Simulation summary

Mg4SeTe3 (P-4m2), +1.5% biaxial strain in the (100) plane, other dimensions held by PBEsol → energy relative to the unstrained cell 3.653 meV/atom, mean in-plane stress, positive in tension 1.236 GPa
MgCd2ZnTe4 (Cm), +1% biaxial strain in the (001) plane by PBE → computed band gap 0.93 eV
CdTeMoO6, sheet by r²SCAN → ionization potential 8.33 eV
ScGaN2 (P3m1), on the lattice of InGaN2 by SCAN (remark: doubtful) → hole mass (harmonic mean over directions) 0.855 m_e
Cr2Ni2O7 (C2/m) by PBE+U → lattice constant a 6.089 Å, lattice constant b 8.783 Å, lattice constant c 5.009 Å, β of the conventional cell 100.0 °
GaAl2As3 (P3m1), +1.6% uniaxial strain along [1-100] by PBEsol (remark: without LO-TO splitting) → highest zone-center phonon 367 cm-1
ZnSnSSe, freestanding sheet by LDA (remark: doubtful: the gap is so narrow that the bands may be crossed or inverted) → computed band gap 0.11 eV
RuCoAl2 (I4mm) by PBE → density of states within about 0.4 eV of the Fermi level 0.523 states/eV per atom